Y4CSn2 (I4/mmm, no. 139) by SevenNet-l3i5 (machine-learned potential) (remark: without LO-TO splitting) -> highest zone-center phonon 421 cm-1
LiCdBN2 (I-4m2, no. 119) by DFT-LDA (remark: without LO-TO splitting) -> highest zone-center phonon 1720 cm-1
cobalt iridium nickel silicide (CoIrNi2Si4) (Pmm2, no. 25) by PET-OMat-S (machine-learned potential) (remark: without LO-TO splitting) -> highest zone-center phonon 413 cm-1
Sc-Zr-Ti-Pb compound ScZr4TiPb4 (P4/m, no. 83) by PET-OMat-S (machine-learned potential) (remark: without LO-TO splitting) -> highest zone-center phonon 229 cm-1
ScInTeS5 (P1, no. 1) by MACE-MPA-0 (machine-learned potential) (remark: without LO-TO splitting) -> highest zone-center phonon 339 cm-1
Na2AlF5 (Immm) by PET-MAD-S 1.6 (machine-learned potential) (remark: without LO-TO splitting) -> highest zone-center phonon 655 cm-1
Au-In-Bi compound Au2InBi (P4/mmm, no. 123) by PET-MAD-S 1.6 (machine-learned potential) (remark: without LO-TO splitting) -> highest zone-center phonon 118 cm-1
U-Sn compound USn (Pm-3m, no. 221) by DFT (PBEsol) (remark: without LO-TO splitting) -> highest zone-center phonon 132 cm-1
C6H8F4Hg2N2 (P-1, no. 2) by HSE06+D3(BJ) (remark: without LO-TO splitting) -> highest zone-center phonon 3246 cm-1
SbSeO (I4/mmm, no. 139) by DFT (PBEsol) (remark: without LO-TO splitting) -> highest zone-center phonon 375 cm-1
Ta-W compound Ta4W5 (I4/mmm, no. 139) by MACE-MPA-0 (machine-learned potential) (remark: without LO-TO splitting) -> highest zone-center phonon 179 cm-1
Pb7Sn2 (P-31m) by MACE-MPA-0 (machine-learned potential) (remark: without LO-TO splitting) -> highest zone-center phonon 75 cm-1